Simulation summary

β-Si3N4 [P63/m], C on N's site next to a vacancy of N, charge 0, on the N site with 3 Si at 1.73 Å and the N site with 3 Si at 1.73 to 1.74 Å by DFT-r2SCAN (remark: such values missed their lab check) → initial-state chemical shift of the N 1s binding energy with respect to the defect-free host, averaged over 2 atoms located 4.1 Å from the center of the defect 0.08 eV
wurtzite aluminum nitride [P6_3mc], Al vacancy defect, in the q = -3 charge state by DFT-r2SCAN (remark: such values missed their lab check) → initial-state chemical shift of the N 1s binding energy with respect to the defect-free host, averaged over 3 atoms located 2.1 Å from the center of the defect -2.98 eV, ΔEB(N 1s) w.r.t. perfect bulk (initial-state approx., 1 atom, 2.4 Å from defect center) -2.55 eV